Simulation summary

cubic yttrium oxide, (Ca_Y–Zr_Y) defect complex, charge +1, spin 1/2, on the Y site with 6 O at a mean 2.28 Å and the Y site with 6 O at a mean 2.28 Å, about C1 symmetry, nucleus: O with 4 Y at 2.26 to 2.35 Å, 2.83 Å from the atom with the most spin / DFT-HSE06 / ¹⁷O A_iso -8.46 MHz / ¹⁷O anisotropic hfi parameter (A∥ − a)/2 -11.7 MHz / CQ(¹⁷O) -1.66 MHz / EFG asymmetry parameter η 0.25 / Voronoi spin population of the atom 0.068 electrons / s-projected spin magnetization within the atom's PAW sphere 0.002 electrons
wurtzite AlN with Mg on 16.7% of the cation sites and Zr on 16.7% of the cation sites, (0001) film at -1% biaxial strain, one quasi-random Al32Mg8Zr8N48 cell, uniform polarization reversal through the layered hexagonal structure / DFT-PBEsol (remark: the same calculation in r2SCAN+rVV10 missed its lab check; real films switch at far lower fields) / intrinsic switching field from the maximum slope of the energy path, forward 25.2 MV/cm / intrinsic coercive field for backward switching, from the steepest slope of the energy path 24.6 MV/cm
4H-silicon carbide, (Sc_Si–V_Si) defect complex, at the h site of Si and the k site of Si, spin moment 3 μB in charge state -2 and 2 μB in charge state -3 / DFT-r2SCAN (remark: the same atoms are lower as another defect; the spin is unsure; the pair isn't bound at some charges; such energies were too low in their lab check) / vertical photoionisation energy for electron release from charge state -3 0.72 eV / Eem^vert (h⁺ capture, initial q = -3) 1.89 eV
aqueous acid–base equilibrium [MoOF(OH)2(H2O)2] ⇌ H⁺ + [MoOF(OH)3(H2O)]⁻ / ωB97M-V/SMD//B3LYP-D4 with 12 explicit outer waters (remark: this method missed its lab check; the method's mean absolute error on like measurements is 1.6 log units) / pK_a at 25 °C 5.6 / ΔG° of reaction at 25 °C 32.1 kJ/mol
zirconia (Pca21), polar orthorhombic structure with a > c > b, (001) plane sheared in the [100] direction, all other stresses relaxed to zero / HSE06 on r2SCAN geometries (remark: on a coarse k-mesh that may miss the band edges) / band gap at the r2SCAN maximum stress 5.51 eV
NaCl-type AlN with 4.17% Zn and 4.17% Ge substitution on the cation sublattice, fully relaxed Al44Zn2Ge2N48 supercell, one special quasi-random structure / r2SCAN+rVV10 / ECN(N) 5.9 / mean N bond length 2.024 Å
surface reaction Mo(NH2)I2(ads) + H(ads) → Mo(NH2)I(ads) + HI(ads) on Mo/N-terminated β-Mo2N(001) / optB88-vdW//rev-vdW-DF2 (remark: the same calculation in rev-vdW-DF2 missed its lab check; the program warned about an electronic state; no saddle, and the path may rise further) / maximum energy along the proposed reaction path, relative to the separately adsorbed reactants 1.89 eV
hydroxylated (101) face of α-cristobalite SiO2 with 4.9 OH nm⁻² present as single silanols, band of the skeletal bend at C bonded to three C and Ru (mixed with the symmetric Ru-C stretch of C bonded to three C and Ru; C-C stretch of CH3 bonded to C; the 2nd highest in wavenumber of 4 such; one mode per cell) at the reacting site after the step O-H* + Ru(EtCp)(dmpd) → O-Ru(dmpd)* + EtCpH (dmpd = 2,4-dimethylpentadienyl), cell covering 1.6 square nanometres / r2SCAN+rVV10 (remark: not checked against measurements; the product may have lower forms) / infrared intensity I⊥ (per cell, field perpendicular to the surface plane) 0.0 km/mol
AlH3(N(CH3)3) adsorbed on Al-terminated γ-TiAl(110) precovered with 8.8 CH3 per nm², 1.37 nm² of surface per periodic cell / RPBE//rev-vdW-DF2 (remark: the same calculation in rev-vdW-DF2 missed its lab check on clean surfaces; the surface itself rearranges; the layer rearranges into a lower form than its reference; it may split as it lands; the search may have missed a lower arrangement of the layer; may include a further rebuilding of the surface; the layer is metastable) / energy of adsorption (negative = exothermic) -0.06 eV / coverage-induced change in adsorption energy from the clean surface (positive if weaker) 0.97 eV
HZO (Pc), (Al_Zr–Y_Hf) defect complex, polar orthorhombic phase, Hf and Zr in alternate (001) planes, charge -1, spin 1/2, about C1 symmetry, nucleus: Hf with 7 O at 2.01 to 2.29 Å, 3.22 Å from the atom with the most spin / PBEsol on HSE06 geometries (remark: this charge is never the stable one) / Voronoi spin population of the atom -0.002 electrons
Al(111) (clean surface), ordered monolayer of the alcohol C8H18O (R-OH → RO* + ½ H2, R = octyl) / BEEF-vdW on rev-vdW-DF2 geometries (remark: this kind of calculation missed its lab check) / packing density with the lowest energy per molecule among 3.63, 4.15 and 4.84 3.63 molecules/nm²
ferroelectric orthorhombic hafnium oxide, (Si_Hf–Sr_Hf) defect complex, charge -2, C1 symmetry, local vibrational mode: the highest of 3 / DFT-r2SCAN / mode kinetic energy fraction on O at 1.66 Å from the defect Si atom (higher value of 2 such neighbors) 0.37 / mode kinetic energy fraction on O at 1.66 Å from the defect Si atom (lower value of 2 such neighbors) 0.32 / proportion of the vibrational mode's kinetic energy localised on the silicon of the defect 0.22
pristine TiN(100), surface Ti atom (bonded to 5 N, and to C of the adsorbate; 0.1 Å above the adsorbate-free surface's top heavy atom) beside the adsorbed product of the step GaEt3 → GaEt2* + Et*, coverage 0.86 × 10¹⁴ cm⁻² / r2SCAN ΔSCF on r2SCAN+rVV10 geometries (remark: its lab check passed, but had no case like this; the product may have lower forms) / EB(Ti 2p3/2) − EB(substrate Ti 2p3/2) 0.37 eV / initial-state contribution to the Ti 2p3/2 core-level shift relative to the substrate peak 0.31 eV / screening component of the substrate-referenced titanium 2p3/2 binding-energy shift 0.06 eV
RuTi (Pm-3m), N_i, lowest-energy site, N coordinated by 2 Ru and 4 Ti, relative to gas-phase N2 / RPBE on rescaled r2SCAN geometries (remark: not checked against measurements) / heat of solution without zero-point correction 0.19 eV / ZPE-corrected solution energy (ZPE from r2SCAN) 0.22 eV
near-interface Si dangling bond with two Si and one Ge back-bonds at SiO2 on Si-strained Si0.5Ge0.5(001), 0.8 Å into the Si0.5Ge0.5 from interface 2, total charge 0, reaction: Si• + NH3 → Si-NH2 + H / DFT-r2SCAN (remark: one path at one site in one model; the bonds that change differ from those named; the released atom ends up bonded, not free; not checked against measurements) / transition-state energy, ETS, with the bare neutral dangling bond and NH3 in the gas phase as the energy zero 1.25 eV / EFS − E(DB⁰) − E(NH3, gas) 0.37 eV
amorphous In-Ga-Zn oxide (In:Ga:Zn = 1:1:4), Ga atom (neighbours O at 1.83, 1.84 and 1.86 Å; H at 1.65 Å; nearest metal Zn at 3.08 Å; 1.65 Å from the defect) at an O vacancy holding one H (charge +1; as H on metal; the missing O was bonded to 1 Ga and 2 Zn; nearest metals Ga at 1.8 Å, Zn at 2.1 Å, Zn at 2.8 Å, Zn at 3.2 Å and Zn at 3.3 Å) / r2SCAN ΔSCF (remark: not checked against measurements; a learned potential made the glass; without the cell's charged background, about 0.2 eV higher per unit of positive charge) / Ga 2p chemical shift in binding energy, referenced to the average of all Ga sites in the defect-free film 0.61 eV
wurtzite AlN with Ga on 8.33% of the cation sites and Gd on 8.33% of the cation sites, stress-free, one quasi-random Al40Ga4Gd4N48 cell / HSE06 on r2SCAN+rVV10 geometries (remark: this method missed its lab check; 4f levels left out) / calculated VBM–CBM gap (counting any defect levels) 4.53 eV
reaction HCOOH* → HCO* + OH* on Ru(0001) precovered with 1.3 hfac per nm², 1.59 nm² cell, hfac: hexafluoroacetylacetonate / RPBE//rev-vdW-DF2 (remark: any barrier to entering the layer is left out) / transition-state energy referenced to the vapor-phase reactant 0.42 eV
β-Si3N4(0001) with 6.0 F and 6.0 NH per nm², etch step (*N)2(*NH)SiF + CF4(g) → (*N)2SiF2 + *NH(CF3) (CF4 breaking the Si-N back bond (to *NH)), 1.50 nm² cell / rev-vdW-DF2//r2SCAN+rVV10 (remark: not checked against measurements) / adsorption energy ΔE_ads of the unreacted species (more negative = more strongly bound) -0.20 eV / ΔE_rxn from isolated reactants to product 2.74 eV / relative energy of the product at the best site found (separated reactants as zero) 2.45 eV
F at the Au Σ11 (113) symmetric tilt GB with [1-10] tilt axis (fcc), solute swapped for an Au atom 1.4 Å from the plane of the boundary, one per 0.71 nm² of boundary area / DFT-r2SCAN (remark: this method missed its lab check) / E_seg relative to a substitutional site in bulk Au (negative if bound) -0.12 eV
Ru substituting for Ti at the coincidence interface of C54 TiSi2(001) with Ru(0001), solute coverage of one atom per 0.79 nm², 1 surface cells matched to 3, twisted by 29.9°, Ru under 2% and 1.4% strain, shortest axis taken as a and longest as c / DFT-PBEsol (remark: the same calculation in r2SCAN missed its lab check; an idealized interface, with no sites tried inside the Ru; the conductor would break within itself first) / Δ(2γ_int) per solute atom in the Rice-Wang model, solute on the Ru fracture surface (negative = embrittling) 2.95 eV
clean AlN(0001)-(2×2) surface with Al adatoms, reaction AsH3(g) → AsH2* + H* (dissociative adsorption; AsH2 goes to the Al rest atom and H to the Al adatom) at an adatom and the nearest rest atom (bare Al and bare Al), calculated in a cell of 1.00 square nanometers / transition-state theory on rev-vdW-DF2//r2SCAN+rVV10 (remark: r2SCAN+rVV10 missed its lab check on barriers; one fragment hasn't reached its own site) / common logarithm of the reaction rate in s⁻¹ per open site under 1 Torr of reactant gas at 1100 °C 4.3 / common logarithm of the reaction rate in s⁻¹ per open site under 1 Torr of reactant gas at 1350 °C 4.1 / common logarithm of the reaction rate in s⁻¹ per open site under 1 Torr of reactant gas at 1600 °C 4.0 / log10 of the rate constant (s⁻¹) for reaction from the adsorbed state at 1100 °C 11.7 / log10 of the rate constant (s⁻¹) for reaction from the adsorbed state at 1350 °C 11.9 / log10 of the rate constant (s⁻¹) for reaction from the adsorbed state at 1600 °C 12.1
the sublimation 1/3 Cu3(C9H15N2)3(s) → CuC9H15N2(g) (C9H15N2 has SMILES CC(C)c1cc(C(C)C)[n-]n1), molecular crystal, space group P21/c, 4 formula units per primitive cell / r2SCAN+rVV10//rev-vdW-DF2 (remark: the same calculation in rev-vdW-DF2 missed its lab check on differences between like compounds) / electronic sublimation energy (no vibrational corrections) 377.5 kJ/mol / subl. enthalpy (298 K, ΔE_static − 2RT approximation) 372.5 kJ/mol
titanium carbide (Fm-3m), bound O–vacancy pair, with the vacancy on the C site,, C vacancy creation plus O insertion beside 6 Ti, chemical potentials set by O2 gas and pure carbon / DFT-r2SCAN (remark: not checked against measurements) / heat of solution without zero-point correction -4.49 eV / E_sol (with ZPE) -4.46 eV
hexagonal lanthanum oxide, Sb_La, total spin moment of 0 μB in the +2 charge state and 1 μB in the +1 charge state, with a metastable structure in the +1 charge state / HISS (remark: one charge is never the lowest (negative U); the host also self-traps holes; such values missed their lab check) / Eem^vert (h⁺ capture, initial q = +1) 1.24 eV / vertical hole photoionization energy of the defect in charge state +2 5.75 eV
α-Al2O3 (R-3c), Zn on Al's site next to a vacancy of Al, charge -2, spin 1, about C1 symmetry, nucleus: Al with 6 O at 1.83 to 1.99 Å, 1.92 Å from the atom with the most spin / DD-PBE0 on HSE06 geometries (remark: the isotropic part lacks core polarization) / ²⁷Al isotropic hyperfine coupling constant -12.0 MHz / ²⁷Al anisotropic hyperfine constant b (A∥ = a + 2b) 0.69 MHz
a-InGaZnO (In:Ga:Zn = 10:1:1), O atom (bonded to 4 In; 3.90 Å from the defect) at interstitial H (charge -1; as a hydroxyl; nearest metals In at 2.4 Å, In at 2.5 Å, In at 2.7 Å, In at 2.9 Å and Ga at 3.2 Å) / HSE06 on r2SCAN geometries (remark: such values missed their lab check; a learned potential made the glass; it may ionize in a larger cell; metals trap two of the electrons, and in HSE06 such forms are almost never as stable as charge +1; includes a lasting rearrangement of the glass) / electric quadrupole coupling constant C_Q of the O-17 nucleus -2.27 MHz
hexagonal gallium nitride, (F_N–Sc_Ga) defect complex, spin magnetic moments of 0 and 1 μB in charge states +2 and +1, respectively / DFT-HSE06 (remark: one charge is never the lowest (negative U); one vibration describes it poorly; such barriers missed their lab check, and real ones can be far lower) / classical hole capture barrier at charge +1 from the configuration coordinate diagram 0.44 eV
Pt(111) (clean surface), ordered monolayer of the alcohol C12H26O (R-OH → RO* + ½ H2, R = dodecyl), 2-molecule cell, 4.28 molecules/nm² / rev-vdW-DF2 (remark: this kind of calculation missed its lab check; such tilts were far too large) / mean θ_tilt (tail axis to surface normal) 42.5 degrees
a-Ga-Zn-O (cation ratio Ga:Zn = 1:5), Zn atom (bonded to 4 O at 1.94 to 2.06 Å) (the higher in coupling of 2 such), non-defective cell, melt-quench realization 4 / DFT-r2SCAN (remark: such values missed their lab check; a learned potential made the glass; the sign means little, as η is near 1) / C_Q (e²qQ/h) of ⁶⁷Zn -16.9 MHz / EFG asymmetry parameter η 0.99
dimolybdenum carbide (Pbcn), sodium diffusion by exchange with a vacancy, replacing molybdenum, paired with a molybdenum vacancy, with a < c < b / PBEsol on r2SCAN geometries (remark: not checked against measurements; activation energies built on it missed their lab check) / energy barrier for migration parallel to [20-1] 3.58 eV / Em (3D), upper bound 3.59 eV / highest transition-state energy among the impurity hops, referenced to the ground-state impurity–vacancy complex 3.45 eV
Ga7AlAs8 (F-43m), Pt_Ga, ordered alloy, Wyckoff position 4a, coordinated by 4 As at an average distance of 2.46 Å / DFT-HSE06 / nearest-neighbor Pt-As distance (charge state +1) 2.41 Å / off-center distance of the Pt dopant, charge state +1 0.11 Å / nearest-neighbor Pt-As distance (charge state 0) 2.40 Å / off-center distance of the Pt dopant, charge state 0 0.09 Å / nearest-neighbor Pt-As distance (charge state -1) 2.42 Å / off-center distance of the Pt dopant, charge state -1 0.10 Å